DFT results

We ran r2SCAN+rVV10 on K2NaGaP2 (Ibam) and found that its energy released on O2 uptake is 8.43 eV per molecule and its first-step gravimetric O2 capacity is 18.3 %.